First-principles data

At the DFT-HSE06 level, substitutional F on the O site (next to 2 Ge and 1 Pd) in a sheet of Pd2GeO6 (1 in 30) shows a VBM depth below vacuum of 8.31 eV.